Formula & Symmetry & Case & observed & Method & Remark & Longitudinal speed of sound in a polycrystal [km/s] & Transverse speed of sound in a polycrystal [km/s] & Elastic Debye temperature [K] \\
\hline
Pt$_{3}$Co$_{2}$IrMo$_{2}$ & Pmm2 & - & - & PBEsol & - & 5.184 & 2.695 & 373.8 \\
MnNi3S4 & P-43m & - & - & PET-OMat-S (machine-learned potential) & - & 4.277 & 2.248 & 289.9 \\
Pd$_{2}$Co & Cmcm & - & - & r2SCAN & - & 4.915 & 2.449 & 339.8 \\
CrZrHf$_{2}$N$_{4}$ & Pmmm & - & - & HSE12s & - & 6.925 & 4.181 & 616.1 \\
Ru2CuAl6 & C2/m & C2/m order & - & PBEsol & - & 5.930 & 2.901 & 382.3 \\
SrAlBr6 & Fm-3m & - & - & MACE-MPA-0 (machine-learned potential) & - & 3.028 & 1.436 & 136.5 \\
scandium phosphide & Fm$\bar{3}$m & on the lattice of GaP & - & MACE-MPA-0 (machine-learned potential) & - & 8.712 & 5.132 & 660.8 \\
Sc2GeO4 & Fd-3m & - & - & PBEsol & doubtful: the cell is unstable against strain in DFT & 6.232 & 1.911 & 276.0 \\
Ni$_{2}$MnMo & I4/mmm & - & - & r2SCAN & doubtful & 5.875 & 3.211 & 463.3 \\
InNiLi$_{2}$ & F$\bar{4}$3m & - & - & PET-OMat-S (machine-learned potential) & - & 4.158 & 2.203 & 298.5 \\
AgAu & R$\bar{3}$m & - & - & BEEF-vdW & - & 3.049 & 1.297 & 164.9 \\
BiInHf$_{6}$ & Pm$\bar{3}$ & on the lattice of Ti6InBi & - & PET-MAD-S 1.6 (machine-learned potential) & - & 4.381 & 2.205 & 279.8 \\
AlPtMn$_{6}$ & Pm$\bar{3}$ & - & - & MACE-MPA-0 (machine-learned potential) & - & 4.756 & 2.764 & 392.1 \\
SnAlZr$_{6}$C$_{2}$ & Fm$\bar{3}$m & - & - & MACE-MPA-0 (machine-learned potential) & - & 5.837 & 3.202 & 400.5 \\
lead(II) oxide & Fm$\bar{3}$m & - & - & PBEsol & - & 3.782 & 1.913 & 246.6 \\
GaAlBAs3 & Cm & - & - & PBEsol & - & 5.791 & 3.396 & 416.9 \\
PtTi$_{3}$O & Pm$\bar{3}$m & - & - & SevenNet-0 (machine-learned potential) & - & 4.992 & 1.852 & 261.1 \\
tiemannite (mercury selenide) & - & - & Debye temperature 151 K & Stillinger-Weber (force field) & - & 3.050 & 1.510 & 165.9 \\
TiAg5 & Cmmm & - & - & PBEsol & - & 4.167 & 1.947 & 255.6 \\
PuIn2 & Fd-3m & - & - & PET-OMat-S (machine-learned potential) & - & 2.949 & 1.692 & 188.9 \\
PdLi$_{2}$S$_{2}$ & Cmc2$_{1}$ & - & - & PBEsol & doubtful & 4.144 & 1.955 & 261.1 \\
PbZn$_{3}$Te$_{4}$ & P$\bar{4}$3m & on the lattice of Cd3PbTe4 & - & MACE-MPA-0 (machine-learned potential) & - & 2.480 & 1.096 & 107.3 \\
AuRh$_{7}$ & Fm$\bar{3}$m & - & - & PET-OMat-S (machine-learned potential) & - & 5.258 & 2.899 & 394.3 \\
EuZn & Pnma & on the lattice of EuAg & - & PBEsol & - & 2.497 & 1.260 & 140.1 \\
ordered NiSi$_{1.5}$Ge$_{0.5}$ & Pn$\bar{3}$m & - & - & MACE-MPA-0 (machine-learned potential) & - & 6.075 & 2.824 & 391.8 \\
NbMoIr2Co4 & Amm2 & - & - & PBEsol & - & 6.138 & 3.401 & 485.9 \\
Co$_{12}$W & Im$\bar{3}$ & - & - & SevenNet-l3i5 (machine-learned potential) & - & 5.004 & 1.761 & 264.1 \\
AgNiAs & F$\bar{4}$3m & - & - & PET-OMat-S (machine-learned potential) & - & 3.838 & 0.987 & 131.1 \\
HfCr4Al3 & P4/mmm & - & - & PBEsol & - & 6.104 & 3.598 & 488.3 \\
cubic Laves phase W$_{2}$Hf & - & - & - & PET-OMAD-S (machine-learned potential) & - & 4.373 & 2.193 & 279.9 \\
NiV$_{7}$ & Im$\bar{3}$m & - & - & MEAM (force field) & - & 6.296 & 3.149 & 444.7 \\
TiB$_{12}$ & Fm$\bar{3}$m & on the lattice of HfB12 & - & PET-OMat-S (machine-learned potential) & - & 12.33 & 7.857 & 1301 \\